formula	symmetry	system	functional	remark	result
fcc Ag	-	-	r2SCAN + Boltzmann transport with electron-phonon scattering	-	phonon-limited electrical resistivity at 295 K 1.73 uOhm cm; λ_mfp at 295 K, from ρλ/ρe-ph 49.1 nm
o-HfO2	No. 29	point defect Al_{Hf}, charge 0, spin 1/2, about C1 symmetry, nucleus: Al with 6 O at 1.91 to 2.01 Å, part of the defect, 1.97 Å from the atom with the most spin	DFT-HSE06	a lower, rearranged state exists; the electron may be partly the host's own; the isotropic part lacks core polarization	isotropic component of the aluminum-27 hyperfine interaction -24.7 MHz; ²⁷Al dipolar hyperfine coupling b (A∥ = a_iso + 2b) 0.93 MHz
hexagonal Re	No. 194	Y on Re's site at the I2 stacking fault on (0001)	DFT-r2SCAN	not checked against measurements	E_seg at the site nearest the fault plane, negative for binding -0.945 eV
amorphous In-Ga-Zn-O (In:Ga:Zn = 2:1:2)	-	Ga atom (bonded to 4 O; 2.31 Å from the defect) at an O vacancy holding one H (charge +1; as H on metal; the missing O was bonded to 2 Ga and 1 Zn; nearest metals Ga at 1.8 Å, Zn at 2.1 Å, Ga at 2.3 Å, Zn at 2.9 Å and In at 3.2 Å)	DFT-r2SCAN	such values missed their lab check; a learned potential made the glass	gallium-71 quadrupolar coupling C_Q 26.4 MHz; electric field gradient asymmetry parameter 0.27
amorphous In-Ga-Zn oxide (In:Ga:Zn = 5:1:6)	-	Zn atom (bonded to 5 O; 3.81 Å from the defect) at an O vacancy (charge +2; the missing O was bonded to 4 In; nearest metals In at 1.7 Å, In at 2.1 Å, In at 2.3 Å, In at 2.5 Å and Zn at 3.2 Å)	DFT-r2SCAN	not checked against measurements; a learned potential made the glass; includes a lasting rearrangement of the glass; without the cell's charged background, about 0.2 eV higher per unit of positive charge; with the core hole its sign may differ	initial-state Zn 1s binding energy relative to the average for zinc in the defect-free film -0.08 eV; initial-state Zn 1s core-level shift (CLS) from the same atom's binding energy in the pristine structure -0.13 eV
S substituting for Ru at the Σ7 (321)[-111] symmetric tilt grain boundary in CsCl-type RuAl	-	substituting for Ru 1.1 Å from the boundary plane, one solute atom per 1.00 nm²	DFT-r2SCAN	not checked against measurements; the solute relaxes over 1 Å off that site	segregation energy from substitutional solution in the RuAl bulk (negative when the solute is bound) -1.31 eV
beta-Ga2O3	No. 12	C_{O}-v_{O} pair, charge +1, spin 1/2, on the O site with 3 Ga at a mean 1.91 Å and the O site with 4 Ga at a mean 2.01 Å, about Cs symmetry, nucleus: Ga with 3 O at 1.87 to 1.89 Å and 1 C at 1.94 Å, 1.94 Å from the atom with the most spin	DD-PBE0 on HSE06 geometries	this charge is never the stable one; the isotropic part lacks core polarization	A_iso(⁶⁹Ga) -117 MHz; Ga-69 dipolar hyperfine constant A_dip (A∥ = A_iso + 2A_dip) 11.0 MHz
dissociation of adsorbed SiHCl3 into adsorbed SiHCl2 and Cl on Ni(111)	-	-	RPBE//rev-vdW-DF2	it probably has a faster way to split; the saddle is mainly another motion than the bond's breaking; the reactant is unbound in this method, so this means little	activation energy (Ea) relative to the adsorbed reactant state 0.80 eV
Si(100)-2×1:H, with a single H on every dimer atom	-	reaction Si-H* + Ru(tmm)(CO)3 → Si-Ru(CO)3(tmm·H)* (Ru(tmm)(CO)3 = tricarbonyl(trimethylenemethane)ruthenium) at a full inhibitor layer of butylphosphonic acid (bound by BuPO3H2 + H* → PC4H10O3* + H2; 5.1 per nm²), less one molecule per cell,, 1.18 nm² slab cell, gas phase at 10 Pa	transition-state theory on optB88-vdW//r2SCAN+rVV10	not checked against measurements; a surface atom is drawn up, over an unknown barrier; from a constrained structure, not a true saddle; other bonds change too; with estimated vibrations	log10 of the first-order rate constant for reaction of the adsorbed species, in s⁻¹, at 250 °C -39.8
Mo monovacancy in a freestanding 2H-phase MoSe2 monolayer	-	-	dielectric-dependent range-separated hybrid r2SCAN	the defect holds the carrier little better than the perfect sheet does; a charge is only barely stable; such values missed their lab check	(-1/-2) CTL above the VBM 2.39 eV; (-1/-2) CTL below the CBM 0.04 eV; ε(-1/-2) − E_vac -3.59 eV
reaction Hf(CH3O)4(g) + Si2H6(g) → Hf(CH3O)3(SiH3)(g) + SiH3OCH3(g)	-	-	transition-state theory with Eckart tunneling on PW6B95-D3(BJ)//ωB97X-D3(BJ)	not checked against measurements	log10 of the high-pressure-limit rate constant (cm³ molecule⁻¹ s⁻¹) at 100 °C -25.7; log10 of the high-pressure-limit rate constant (cm³ molecule⁻¹ s⁻¹) at 200 °C -23.4; log10 of the high-pressure-limit rate constant (cm³ molecule⁻¹ s⁻¹) at 300 °C -21.8; log10 of the high-pressure-limit rate constant (cm³ molecule⁻¹ s⁻¹) at 400 °C -20.6
Co(CH2CHCH2)(CO)* → Co(CH2CHCH2)* + CO* on Co/Si-terminated CoSi(100)	-	-	harmonic transition-state theory on r2SCAN+rVV10//rev-vdW-DF2	the same calculation in rev-vdW-DF2 missed its lab check on barriers; the slab's lower magnetic state isn't used	200 °C forward rate constant, log10(k/s⁻¹) 9.8; 300 °C forward rate constant, log10(k/s⁻¹) 10.5; 400 °C forward rate constant, log10(k/s⁻¹) 11.0; log₁₀(k_−1/s⁻¹), reverse step, per site with θ = 1 for each reacting adsorbate, T = 300 °C 7.9
gaseous GeMe(CF3)	-	name: methyl(trifluoromethyl)germanium	binary-encounter-Bethe (BEB) theory on Hartree-Fock orbitals with an ωB97M-V threshold	not checked against measurements	electron-impact total ionization cross section (TICS) at 70 eV 9.92 Å²; electron-impact total ionization cross section (TICS) at 100 eV 10.1 Å²; electron-impact total ionization cross section (TICS) at 200 eV 8.54 Å²; electron-impact total ionization cross section (TICS) at 500 eV 5.32 Å²; electron-impact total ionization cross section (TICS) at 1000 eV 3.32 Å²
reaction Mo(C2H4)Cp2Cl* → MoCp2Cl* + C2H4* on Mo(110)	-	-	optB88-vdW//rev-vdW-DF2	the same calculation in rev-vdW-DF2 missed its lab check	activation energy (Ea) relative to the adsorbed reactant state 0.45 eV
glassy InGaZnO4	-	In atom (neighbours O at 2.08, 2.14, 2.18, 2.19 and 2.27 Å; H at 1.90 Å; nearest metal Ga at 2.98 Å; 1.9 Å from the defect) at an O vacancy holding two H (charge 0; as two H on metals; the missing O was bonded to 3 In and 1 Zn; nearest metals In at 1.8 Å, Zn at 2.0 Å, In at 2.2 Å, In at 2.6 Å and Ga at 3.5 Å)	DFT-r2SCAN	not checked against measurements; a learned potential made the glass; includes a lasting rearrangement of the glass; with the core hole its sign may differ	initial-state In 1s binding energy relative to the average for indium in the defect-free film -0.02 eV; initial-state In 1s core-level shift (CLS) from the same atom's binding energy in the pristine structure 0.12 eV
atomic H adsorbed on bare hexagonal La2O3(0001)	-	adsorbate density 0.83 nm^-2	HSE06-D3//r2SCAN+rVV10	not checked against measurements	Ead (negative values indicate attraction to the surface) -0.84 eV; Ead referenced to 0.5 H2 1.42 eV
gaseous bis(acetylacetonato)palladium (Pd(acac)2)	-	O atom (bonded to C and Pd; one of 4 alike), free gas-phase molecule	RPBE ΔSCF on r2SCAN+rVV10 geometries	its lab check passed, but lacked some of these elements	O 1s binding energy (referenced to the vacuum level, calibrated to one measured line) 537.01 eV; O 1s binding energy shift relative to O bonded to 2 H in gas-phase H2O -2.89 eV
MgO	Fm-3m	C on O's site, charge -2	DFT-r2SCAN	-	avg. Bader charge (6 Mg sites, 2.1 Å from defect center) 1.63 e; avg. Bader charge (9 O sites, 3.1 Å from defect center) -1.68 e
cubic W	No. 229	point defect Ni_{W}	RPBE	the same calculation in PBEsol missed its lab check	relaxation volume -3.7 Å3; formation energy sensitivity to equibiaxial tensile strain in the (110) plane, ∂E_form/∂ε 81 meV/%; strain coefficient of the formation energy for uniaxial stress along [100], tension positive 31 meV/%
gaseous MoCp2F⁺	-	singlet, cation of: bis(cyclopentadienyl)fluoromolybdenum	r2SCAN-D4//ωB97X-D3(BJ)	-	electronic energy difference (triplet minus singlet) 0.01 eV
a-SiO2 after densification	-	one HF molecule, in the ring of 6 Si and 6 O forming one cell's limiting constriction, whose centre lies 1.8 Å from the nearest atom of the undistorted network, shortest contact 1.38 Å for H···O	rev-vdW-DF2 on r2SCAN+rVV10 geometries	not checked against measurements; the glass is a bond-switching model	permeation barrier (highest point on the lowest-barrier path through the glass, relative to the free gas) 1.18 eV; diffusion barrier (highest point on the lowest-barrier path through the glass, relative to the lowest-energy site) 1.51 eV
hexagonal TaN	No. 187	WC-type, uniaxial tension along [2-1-10], other stress components relaxed	DFT-r2SCAN	-	interatomic distance of the most elongated Ta-N neighbor pair at 0% strain in tension 2.226 Å; interatomic distance of the most elongated Ta-N neighbor pair at 1% strain in tension 2.233 Å; interatomic distance of the most elongated Ta-N neighbor pair at 2.5% strain in tension 2.244 Å; interatomic distance of the most elongated Ta-N neighbor pair at 5% strain in tension 2.263 Å; interatomic distance of the most elongated Ta-N neighbor pair at 7.5% strain in tension 2.283 Å; interatomic distance of the most elongated Ta-N neighbor pair at 10% strain in tension 2.303 Å
a free-standing (100) film of 6 cation layers cut from non-polar orthorhombic (Pbcn) ZrO2	-	indexed on a 5.0 × 5.6 × 5.2 Å cell, bare	one-shot HSE06 on r2SCAN+rVV10 orbitals and geometries	not checked against measurements; the Pbcn crystal isn't quite a minimum; it may have no barrier to the lower form; only metastable; the k-mesh can miss a band edge	electron affinity from the bulk band edge for the surface with the higher vacuum level 2.61 eV; electron affinity from the bulk CBM at the surface with the lower vacuum level 2.58 eV
adsorbed H atom on the Rh(111) surface	-	H coverage 10.6 atoms/nm² (6 per cell), most weakly bound adatom at its most stable site, the rest staying adsorbed	rev-vdW-DF2	-	h_H above the clean-surface top atomic plane 1.01 Å; r(H–nearest Rh) 1.85 Å; nearest-neighbor H–H distance between this atom and the rest of the layer 2.69 Å; QTAIM charge of H -0.13 e